Computed values

According to r²SCAN, Hg5Zn2Se3Te4 (R3m) (on the lattice of Cd5Zn2Se3Te4) has a nearest-neighbor distance averaged over all atoms of 2.659 Å and an average nearest-neighbor distance at the 4-coordinate Hg site of 2.737 Å. According to r²SCAN+rVV10, MnTe2 (P-3m1) has a magnetic moment of 1.05 μB per atom. According to GGA-PBEsol, AuPTe (Cm) (-2.4% [010] uniaxial strain) has a longest Au–X distance (X = first-shell neighbor) of 3.133 Å and a mean ε$_{trans}$ of 0.942 %. At the r²SCAN level, Ti$_{2}$Pd$_{2}$GaSb (Ama2) (at 10 GPa) shows a unit cell dimension a of 8.389 Å, a unit-cell edge length b of 8.412 Å, a cell parameter along the c axis of 11.85 Å, a density of 7.943 g/cc, a nearest-neighbor distance averaged over all atoms of 2.520 Å and a shortest Ti–neighbor distance in the first coordination shell of 2.431 Å.